First-principles data

## manganese iron fluoride Mn2FeF6 (space group P4_2/mnm)
r2SCAN+U results
magnetic moment: 0.0 μ_B/atom